{"compound": "VGa3O7", "space_group": "R3m", "method": "r²SCAN+rVV10", "heat of formation [eV per atom]": -2.2}
{"compound": "In3BP2As2", "space_group": "Amm2", "method": "DFT-LDA", "remark": "doubtful: it includes the strain energy of another functional's geometry", "heat of formation [eV per atom]": 0.1}
{"compound": "PdSrBr6", "space_group": "R-3m", "method": "PET-MAD-S 1.6+D3(BJ) (machine-learned potential)", "remark": "doubtful: it relaxed to a cell whose proportions differ from the given one's by over 8%", "heat of formation [eV per atom]": -1.2}
{"compound": "ZnLa2BaS5", "space_group": "I4/mcm", "method": "PET-MAD-S 1.6 (machine-learned potential)", "heat of formation [eV per atom]": -2.2}
{"compound": "In2Al3AsBi4", "space_group": "R3m", "method": "HSE", "heat of formation [eV per atom]": -0.1}
{"compound": "V4RhAu3", "space_group": "I4/mmm", "method": "GGA-PBEsol", "heat of formation [eV per atom]": -0.1}
{"compound": "ZrRhAg2", "space_group": "I4/mmm", "method": "r²SCAN", "heat of formation [eV per atom]": -0.4}
{"compound": "VMoSe4", "space_group": "P-6m2", "method": "SCAN", "remark": "doubtful: it includes the strain energy of another functional's geometry", "heat of formation [eV per atom]": -0.7}
{"compound": "PtSnTiHfSe8", "space_group": "P2/m", "method": "BEEF-vdW", "remark": "doubtful: it relaxed to a cell whose proportions differ from the given one's by over 8%", "heat of formation [eV per atom]": -0.7}
{"compound": "ZnPd2MgLa", "space_group": "I-4m2", "method": "r²SCAN", "heat of formation [eV per atom]": -0.7}
{"compound": "Al2B2SbAs3", "space_group": "Cm", "method": "r²SCAN+D4", "remark": "doubtful: it includes the strain energy of another functional's geometry", "heat of formation [eV per atom]": 0.0}
{"compound": "TiW5N6", "space_group": "P3m1", "method": "rMS-RPBEl", "heat of formation [eV per atom]": 0.0}
{"compound": "InCr2B", "space_group": "P63/mmc", "method": "PET-OMat-S (machine-learned potential)", "heat of formation [eV per atom]": 0.1}
{"compound": "Co4ZrTaSi4", "space_group": "Cmmm", "method": "SCAN", "heat of formation [eV per atom]": -0.6}
{"compound": "AlSc3O", "space_group": "P63/mmc", "method": "r²SCAN", "heat of formation [eV per atom]": -1.5}
{"compound": "AlZn2Pt", "space_group": "P63/mmc", "method": "r²SCAN", "heat of formation [eV per atom]": -0.6}
{"compound": "Zn4Mg2SeTe5", "space_group": "P3m1", "method": "GGA-PBEsol", "heat of formation [eV per atom]": -0.6}
{"compound": "β-PbO", "space_group": "Pbcm", "measured": "formation enthalpy = -52.07 kcal/mol (yellow, I)", "method": "DFT-LDA", "remark": "doubtful: it includes the strain energy of another functional's geometry", "heat of formation [eV per atom]": -1.3}
{"compound": "Pt4Nb3", "space_group": "I4/mmm", "method": "r²SCAN-L", "heat of formation [eV per atom]": -0.6}
{"compound": "Al5CuRh2", "space_group": "Pm", "method": "MACE-MPA-0 (machine-learned potential)", "heat of formation [eV per atom]": -0.6}
{"compound": "Fe2CaBa3O9", "space_group": "P-3m1", "method": "GGA-PBEsol", "remark": "not the ground state", "heat of formation [eV per atom]": -2.2}
{"compound": "CoMgO2", "space_group": "P4/mmm", "method": "HSE", "remark": "not the ground state; doubtful: it includes the strain energy of another functional's geometry", "heat of formation [eV per atom]": -2.2}
{"compound": "ZnInZr2", "space_group": "P4/mmm", "method": "PET-OMAD-S (machine-learned potential)", "heat of formation [eV per atom]": -0.3}
{"compound": "SnV5", "space_group": "Cmmm", "method": "r²SCAN+SOC", "heat of formation [eV per atom]": -0.1}